Simulation summary

compound; space group; case; method; remark; result
Ge-I; -; In_Ge–N_Ge, spin magnetic moments of 0 and 1 μB in charge states 0 and -1, respectively; HISS; "depends on the cell's size; such values missed their lab check"; "vertical luminescence energy for conduction-band electron capture, initial defect charge 0 0.10 eV; optical ionization energy (vertical) for electron detrapping from charge -1 0.17 eV; Eem^vert (h⁺ capture, initial q = -1) 0.90 eV; vertical photoionization energy for hole emission from charge state 0 0.96 eV"
zinc-blende GaAs; F-43m; Sn on Ga's site next to a vacancy of Ga, net spin 1 μB at charge -1 and 0 μB at charge -2; DD-r2SCAN; such values missed their lab check; "vertical luminescence energy for conduction-band electron capture, initial defect charge -1 0.60 eV; vertical photoionization energy for hole emission from charge state -1 0.75 eV"